Q: What does r2SCAN+rVV10 give for Ba<sub>2</sub>GaSnAs (space group P2<sub>1</sub>/m)?
A: The volume is 35.4 A^3/atom.

Task: estimate the r²SCAN result for ordered RhIn<sub>0.2</sub>Al<sub>0.8</sub> (space group P4/mmm).
Answer: volume 13.9 A^3/atom

Q: What does r²SCAN give for Hf<sub>3</sub>Zr<sub>2</sub>TaN<sub>6</sub> (space group C2/m)?
A: The volume is 11.6 A^3/atom.

Q: What does r2SCAN+U give for quadruple perovskite LaCu<sub>3</sub>Mn<sub>4</sub>O<sub>12</sub>?
A: The volume is 9.8 A^3/atom.

Task: estimate the r²SCAN result for Y<sub>2</sub>NiAu (space group Amm2).
Answer: volume 22.1 A^3/atom

Task: estimate the r²SCAN result for SrCa<sub>2</sub>Fe<sub>6</sub>As<sub>6</sub> (space group C2/m).
Answer: volume 19.1 A^3/atom

Task: estimate the r²SCAN result for LiScSnF<sub>6</sub> (space group P312).
Answer: volume 14.0 A^3/atom

Task: estimate the r²SCAN result for NaCuPd2F8 (space group P-1).
Answer: volume 13.0 A^3/atom